{"compound": "*Hf(NH2)F2 → *Hf(NH)F2 + *H on the Hf/N-terminated HfN(100) facet", "method": "r²SCAN+rVV10//rev-vdW-DF2", "remark": "the same calculation in rev-vdW-DF2 missed its lab check; the barrier may be too low, as DFT didn't follow the whole path", "forward activation barrier from the adsorbed reactant [eV]": 0.84}